First-principles data

r2SCAN+U predicts that monoclinic Sr₂CoRuO₆ (space group C2/m, monoclinic) (remark: without LO-TO splitting) has a maximum zone-center phonon frequency (no LO-TO splitting) of 760 cm-1.
r2SCAN predicts that tetragonal Zr₃Pt₄Sb₄ (space group I4̄2m, tetragonal) (T = 600 K) has a lattice contribution to the thermal conductivity of 3.9 W m⁻¹ K⁻¹, a κL (isotopically pure) of 3.9 W m⁻¹ K⁻¹, a phonon thermal conductivity κph in grains of size 100 nm of 2.5 W m⁻¹ K⁻¹, a phonon thermal diffusivity of 2.2 mm²/s, a ρc_v of 1.76 MJ/(m³ K) and a Cv-weighted anharmonic phonon linewidth as % of frequency of 1.1.